According to vdW-DF-C09, GaCrMn2O6 [R3, #146] has a maximum atom-resolved spin moment of 3.865 μB. According to rVV10, Pb2SbTe2Se [Pm, #6] has a V/N of 34 A^3/atom. At the PBEsol level, Sc2ZrNiCu2Ga3 [Cm] shows a computed band gap Eg of 0.0 eV. According to rev-vdW-DF2, Al2SeSCl2 [Pm, #6] (uniaxially strained by -1.2% along [010]) has a V/N of 24 A^3/atom. At the r2SCAN level, Cd4SSe2Te [Pmm2, #25] (pressurized to 2 GPa) (remark: doubtful) shows a hole effective mass mh* harmonically averaged over directions of 0.265 m0. At the rVV10 level, NiCo4Fe [P6/mmm, #191] shows a softest optical mode frequency at q = 0 (negative if unstable) of -52.92 1/cm. According to mTASK, WNi8 [I4/mmm] has a computed band gap Eg of 0.0 eV. At the B3LYP level, KTe [Pbam, #55] shows a computed band gap Eg of 1.9 eV.